Computed values

* TiPt$_7$(100) surface (I4/mmm, no. 139), film thickness 9.7 Å: HSE06 calculated electronic band gap 0.0 eV
* ZrAuGa, thin (11$\bar{2}$0)-oriented layer, slab thickness of about 9 Å: LDA calculated electronic band gap 0.0 eV
* Sr$_2$CuO$_2$ClI(100) surface (I4mm, no. 107), film thickness 9.9 Å: HISS calculated electronic band gap 0.0 eV
* SbGaO$_3$ (Cm, no. 8): HSE06 calculated electronic band gap 3.8 eV
* Ag$_4$CuIn (P4/mmm, no. 123): r2SCAN+D3(BJ) calculated electronic band gap 0.0 eV
* Na$_4$InBr$_5$(100) surface (I4/m, no. 87), film thickness 4.8 Å: r2SCAN calculated electronic band gap 2.2 eV
* Co$_2$PtNi$_8$(100) surface (C2/m, no. 12), film thickness 18.4 Å: HSEsol calculated electronic band gap 0.0 eV
* La3Pd (Pnma), (100) surface, 3.6 Å film: HSE06 calculated electronic band gap 0.0 eV